Computed values

* NaPt₂Zn₃ (#191): GGA-PBE formation energy from the elements -0.42 eV atom⁻¹
* MgZrIr₂ (#225): r²SCAN formation energy from the elements -0.84 eV atom⁻¹
* YRhH₃ (#63): r²SCAN formation energy from the elements -0.70 eV atom⁻¹
* Rb₂BaO₂ (#164): HSE formation energy from the elements -1.51 eV atom⁻¹
* MoBe₂C₂ (#194): r²SCAN formation energy from the elements -0.23 eV atom⁻¹
* Ba₂TiSnO₆ (#225): r2SCANh formation energy from the elements -2.95 eV atom⁻¹
* Li₆B₃Sb (#12): r²SCAN formation energy from the elements -0.39 eV atom⁻¹
* Na₂YbCdSb₂ (#26): r2SCAN+rVV10 formation energy from the elements -0.72 eV atom⁻¹
* RbSn₂F₅ (#44): r2SCAN+rVV10 formation energy from the elements -2.62 eV atom⁻¹
* TiPN₃ (#38): r²SCAN formation energy from the elements -0.97 eV atom⁻¹
* BaGaPbH (#156): GGA-PBE formation energy from the elements -0.43 eV atom⁻¹
* HfPdSi (Pnma): r²SCAN formation energy from the elements -0.98 eV atom⁻¹
* HfIr₂ (#194): GGA-PBE formation energy from the elements -0.68 eV atom⁻¹
* YCuTe₂ (#186): HSE formation energy from the elements -1.12 eV atom⁻¹
* CaLa₃Sb₄ (#221): r²SCAN formation energy from the elements -1.35 eV atom⁻¹
* Ca₄Ga₂As₂S₃ (#187): r²SCAN formation energy from the elements -1.66 eV atom⁻¹
* CuSi₂AsP₂ (#9): r2SCAN+rVV10 formation energy from the elements -0.22 eV atom⁻¹
* SrCuPH (#129): r²SCAN formation energy from the elements -0.66 eV atom⁻¹
* HoCuAl₂ (#166): r²SCAN formation energy from the elements -0.50 eV atom⁻¹
* In(TeO₃)F (#14): r2SCAN+rVV10 formation energy from the elements -1.77 eV atom⁻¹
* Ca₃CrN₃ (#176): r2SCAN+rVV10 formation energy from the elements -1.10 eV atom⁻¹
* BaZnSb₂ (#129): r2SCAN+rVV10 formation energy from the elements -0.75 eV atom⁻¹
* AgAsS (#62): r2SCAN+D4 formation energy from the elements -0.12 eV atom⁻¹
* Pd₂Al₃Ge₄ (#139): GGA-PBEsol formation energy from the elements -0.27 eV atom⁻¹
* PtPbBi (#216): r2SCAN+rVV10 formation energy from the elements -0.17 eV atom⁻¹
* KGaSnO₄ (#33): r²SCAN formation energy from the elements -1.84 eV atom⁻¹
* CaBr2 (R-3m): r2SCAN+rVV10 formation energy from the elements -2.30 eV atom⁻¹ [experiment: CaBr2 (Pnnm): formation enthalpy -682.8 kJ/mol]
* La2HgS2Br4 (C2/m): r²SCAN formation energy from the elements -1.89 eV atom⁻¹
* Th3Tc3Ga8 (Immm): r²SCAN formation energy from the elements -0.47 eV atom⁻¹
* HfSnO₄ (#30): HSE formation energy from the elements -2.63 eV atom⁻¹
* ZnICl (#144): r2SCAN+rVV10 formation energy from the elements -1.01 eV atom⁻¹
* Cs₂CaSnO₄ (#29): r²SCAN formation energy from the elements -2.06 eV atom⁻¹